First-principles data

Calculations on a vacancy of Mg in MgO (Fm-3m) (charge +2, spin 2, about D4h symmetry, nucleus: Mg with 6 O at 2.06 to 2.11 Å, 4.74 Å from the atom with the most spin, mean of 2 alike) with DD-PBE0 on HSE06 geometries (remark: HSE06, which gave the structure, may spread the hole too far; the isotropic part lacks core polarization) yield an isotropic HFCC of magnesium-25 of 0.33 MHz and an anisotropic ²⁵Mg hyperfine coupling constant b (A∥ = a + 2b) of -0.09 MHz. Calculations on the (Mg_Si + v_C) complex in 4H-silicon carbide (P6_3mc) (4H polytype, charge -1, spin 1/2, on the hexagonal site of C and the quasi-cubic site of Si, about Cs symmetry, nucleus: Mg with 3 C at 2.09 to 2.12 Å, part of the defect, 3.0 Å from the atom with the most spin) with DD-PBE0 on HSE06 geometries (remark: the isotropic part lacks core polarization) yield an isotropic HFCC of magnesium-25 of 1.31 MHz and an anisotropic ²⁵Mg hyperfine coupling constant b (A∥ = a + 2b) of -0.27 MHz.